According to r2SCAN+rVV10, a hexagonal AuSn (0001)/hexagonal Nb5N6 (0001) junction has a work per unit area to separate the interface into two free surfaces of 1.85 J/m^2, a shortest interfacial contact distance of 2.80 Å and a work function of AuSn minus that of Nb5N6 of 0.877 eV.
At the r2SCAN+rVV10 level, a cubic CdSe (110)/pyrochlore La2Zr2O7 (110) junction shows a work per unit area to separate the interface into two free surfaces of 0.501 J/m^2, a shortest interfacial contact distance of 2.19 Å and an interfacial dipole of 0.903 eV.
According to r2SCAN+rVV10, an orthorhombic BaMgF4 (010)/orthorhombic Sr2Ta2O7 (010) junction has a work per unit area to separate the interface into two free surfaces of 1.13 J/m^2, a shortest interfacial contact distance of 2.45 Å and an interfacial dipole of 0.0153 eV.
According to r2SCAN+rVV10, I4/mmm In(101) on P63/mcm Sc5Si3(10-10) has a work per unit area to separate the interface into two free surfaces of 2.20 J/m^2, a shortest interfacial contact distance of 2.68 Å and a work function of In minus that of Sc5Si3 of 0.790 eV.
At the r2SCAN+rVV10 level, Fm-3m Ar(100) on Fd-3m Ge(100) shows a work per unit area to separate the interface into two free surfaces of 0.135 J/m^2, a shortest interfacial contact distance of 3.71 Å and an interfacial dipole of -0.217 eV.
At the r2SCAN+rVV10 level, an orthorhombic BaAg2 (121)/monoclinic Pt6Si5 (001) junction, fit 2 shows a work per unit area to separate the interface into two free surfaces of 2.10 J/m^2, a shortest interfacial contact distance of 2.70 Å and a work function of BaAg2 minus that of Pt6Si5 of -2.50 eV.
At the r2SCAN+rVV10 level, an orthorhombic YGe3 (010)/fcc Co (100) junction shows a work per unit area to separate the interface into two free surfaces of 3.60 J/m^2, a shortest interfacial contact distance of 2.38 Å and a work function of YGe3 minus that of Co of 0.396 eV.
According to r2SCAN+rVV10, a SiC (110) (F-43m)/tetragonal CuInS2 (110) junction has a work per unit area to separate the interface into two free surfaces of 1.62 J/m^2, a shortest interfacial contact distance of 1.90 Å and an interfacial dipole of -0.234 eV.
According to r2SCAN+rVV10, a L12 HfIr3 (110)/orthorhombic Sr3Sn2O7 (100) junction, fit 2 (remark: this method failed a lab check: work of separation) has a work per unit area to separate the interface into two free surfaces of 1.32 J/m^2.
According to r2SCAN+rVV10, an orthorhombic TiSi (001)/trigonal CaMg2Bi2 (0001) junction (remark: this method failed a lab check: work of separation) has a work per unit area to separate the interface into two free surfaces of 1.24 J/m^2.
According to r2SCAN+rVV10, an orthorhombic PtSi (100)/tetragonal Zr3GeO8 (101) junction (remark: this method failed a lab check: work of separation) has a work per unit area to separate the interface into two free surfaces of 2.31 J/m^2.
At the r2SCAN+rVV10 level, Fm-3m Na2Te(110) on F-43m LiAlGe(110) shows a work per unit area to separate the interface into two free surfaces of 0.500 J/m^2, a shortest interfacial contact distance of 2.71 Å and an interfacial dipole of -0.704 eV.